First-principles data

| formula | system | functional | mean bond distance of the stretching bonds [Å] |
|---|---|---|---|
| hydroxylated α-cristobalite SiO2(101) (single silanols, 4.9 OH/nm²) | band of the symmetric C-H stretch of CH3 bonded to N (2 modes per cell) at the reacting site before the step O-Hf(C5H5)(NMe2)(OH)* + H2O → O-Hf(C5H5)(OH)2* + HNMe2 (earlier: HfCp(NMe2)3 binds at O-H and loses NMe2 as HNMe2, then H2O replaces the grafted group's NMe2 with OH, releasing HNMe2), A_cell = 1.6 nm² | DFT (PBEsol) | 1.111 |